First-principles data

Crystal; Space group; System; Functional; Result
LiCuSi; Pnma; -; r2SCAN, for the best-conducting or the mean polarisation; first plasmon energy Ep (best-conducting or mean polarisation) 3.30 eV
Li3TaZn2As4; P-42m; no spin; HSEsol; "calculated Eg (direct) 2.30 eV; density 5.02 g cm⁻³"
ZnGeTeO6; P4_2nm; temperature: 300; Boltzmann equation in r2SCAN; "average κL at 300 K (BTE, r2SCAN) 15.52 W m⁻¹ K⁻¹; lowest directional κL at 300 K (r2SCAN) 15.0 W m⁻¹ K⁻¹; κL anisotropy (max/min) at 300 K from the r²SCAN phonon BTE 1.10; mean fractional phonon linewidth at T = 300 K from r²SCAN Boltzmann transport calculations 1.20 %; r2SCAN BTE coherent share of κ_lat at 300 K 2.85 %"
Nb5C4N; R3m; -; isotropic Eliashberg theory in r2SCAN; Tc (isotropic Migdal–Eliashberg) 16.6 K